With DFT (r2SCAN), we obtain for Ir6Ac4O19 (I23) a shear modulus of 67 GPa and a Young's modulus of 175 GPa.

Calculations on Mg2Si2As3P (C2) with fully quasi-harmonic phonons in HSE06 (with r²SCAN's k-mesh correction) yield a mean linear thermal expansion at 300 K in the full quasi-harmonic approximation by HSE06 of 4.2 10⁻⁶/K.